First-principles data

| Formula | Case | Theory | Remark | Result |
|---|---|---|---|---|
| substitutional Ti on Al sites at the Σ3 (112)[1-10] STGB in CsCl-structured RuAl | 4.59 at/nm² of solute | r2SCAN + Landauer transport | this method missed its lab check on pure metals' clean boundaries; may not be converged | additional specific resistance due to the solute 0.077 fΩ m²; resistance-area product 0.732 fΩ m²; average electron reflection coefficient 50.0 %; Landauer conductance per unit area 0.6829 ×10¹⁵ S/m² |
| reaction Ni(tmeda)(C2H4)Cl* → Ni(tmeda)Cl* + C2H4* on Al/Ni-terminated NiAl(110) | tmeda: tetramethylethylenediamine | RPBE//rev-vdW-DF2 | this method puts whole depositions too far uphill; a bond is so stretched that an adsorbate may be little more than its pieces | ΔE_rxn (species adsorbed separately) -0.43 eV |
| amorphous Ga-Zn-O with Ga:Zn = 2:1 | interstitial H (charge 0; as H on metal; nearest metals Zn at 1.7 Å, Ga at 1.9 Å, Ga at 2.6 Å, Zn at 2.8 Å and Ga at 3.4 Å) | DFT-r2SCAN | not checked against measurements; a learned potential made the glass; the structure isn't a minimum in HSE06; this form is never the stable one in HSE06 | square root of the second central moment of the full EPR spectrum due to In, Ga and H hyperfine interactions 16.9 mT; square root of the second central moment of the full EPR spectrum due to In, Ga and H hyperfine interactions without the nucleus contributing most 5.5 mT; spin participation number divided by the number of atoms in the cell (N ≈ 170) 0.043 |
| the gas-phase reaction [GaI]2 → 2 GaI | - | ωB97M-V//PBE0-D3(BJ) | - | dissociation enthalpy ΔH at 298 K 65.1 kJ/mol; ΔrG (298 K, 1 bar) 28 kJ/mol; ΔrG (500 K, 1 bar) 1 kJ/mol; ΔrG (700 K, 1 bar) -27 kJ/mol |